## low-density a-InGaZnO4 model with ρ = 4.75 g·cm⁻³, Ga atom (bonded to 4 O at 1.80 to 1.88 Å) (the lower in coupling of 2 such), defect-free, quenched sample 4
HSE06 on r2SCAN geometries results
remark: such values missed their lab check; a learned potential made the glass
nuclear quadrupole coupling constant C_Q of ⁷¹Ga: -19.1 MHz